{"formula": "α-cristobalite SiO2(101) with 4.9 single silanols per nm²", "case": "reaction O-SnMe3* + H2O → O-SnMe2(OH)* + CH4 (co-reactant's ligand exchange; following O-H* + SnMe4 → O-SnMe3* + CH4; the grafted Sn is bonded to one O of the surface), 1.63 nm² cell", "xc": "HSE06-D3(BJ)//r2SCAN+rVV10 with a CCSD(T) cluster correction", "remark": "r2SCAN+rVV10 missed its lab check on barriers", "activation barrier (from the adsorbed state) [eV]": 1.81, "transition-state energy (relative to the separated reactants) [eV]": 1.10, "reverse barrier (from the adsorbed products) [eV]": 2.03}
{"formula": "otherwise unpassivated Si(001)-(2×1)", "case": "reaction SiH2* → Si* + H2(g) (elimination from an adsorbed fragment; the group's H leaves with one of its own H atoms) bridging the two atoms of one dimer (Si and Si), 2.36 nm² cell", "xc": "rev-vdW-DF2//r2SCAN+rVV10", "remark": "not checked against measurements; a higher saddle may lie on the way", "activation barrier (largest rise from a minimum to a saddle) [eV]": 1.56, "reverse barrier (largest rise from a minimum to a saddle) [eV]": 0.22}
{"formula": "otherwise unpassivated Ge(001)-(2×1)", "case": "reaction SiH2Cl* → SiHCl* + H* (decomposition of an adsorbed fragment; the group's H moves to a surface Ge atom that is bonded to its site, and its Si atom bonds to a surface Ge atom that is bonded to its site) at neighbouring atoms of two dimers in one row (Ge-SiH2Cl and Ge-Cl), 2.56 nm² cell", "xc": "RPBE//r2SCAN+rVV10", "remark": "r2SCAN+rVV10 missed its lab check on barriers; a state with two lone dangling bonds may have a lower, spin-polarized form; the reference surface relaxed to a lower form", "activation barrier [eV]": 0.78}